Simulation summary

PBEsol on HSE06 geometries predicts that a chlorine-on-oxygen substitution neighboring an yttrium-on-zirconium substitution in m-ZrO2 (charge -1, spin 1/2, on the O site with 3 Zr at a mean 2.09 Å, about C1 symmetry, nucleus: Zr with 6 O at 2.09 to 2.29 Å and 1 Cl at 2.46 Å, with the most spin) (remark: hardly checked against measurements for such a metal; much of the isotropic part may be the PAW potential's error; the isotropic part is numerically unsure by about 3 MHz; the orbital term is left out, and may be large; the isotropic part lacks core polarization) has an a_iso(⁹¹Zr) of 32.7 MHz.

PBEsol on HSE06 geometries predicts that a carbon-on-oxygen substitution neighboring a titanium-on-hafnium substitution in HfZrO4 in Pc (polar orthorhombic phase, Hf and Zr in alternate (001) planes, charge -1, spin 1/2, on the O site with 2 Hf and 1 Zr at a mean 2.11 Å, about C1 symmetry, nucleus: Zr with 6 O at 2.03 to 2.32 Å and 1 C at 2.27 Å, 2.27 Å from the atom with the most spin) (remark: hardly checked against measurements for such a metal; this charge is never the stable one; the isotropic part is numerically unsure by about 3 MHz; the isotropic part lacks core polarization) has an a_iso(⁹¹Zr) of -2.60 MHz.